DFT results

SrBiO3 (space group R3)
functional: r²SCAN
remark: signs depend on the cell's orientation
lattice-mediated part of the Pockels coefficient r41: 3.47 pm/V
lattice-mediated part of the Pockels coefficient r33: 1.43 pm/V
lattice-mediated part of the Pockels coefficient r51: -2.19 pm/V
lattice-mediated part of the Pockels coefficient r22: 2.28 pm/V
lattice-mediated part of the Pockels coefficient r11: -0.88 pm/V
lattice-mediated part of the Pockels coefficient r13: -0.87 pm/V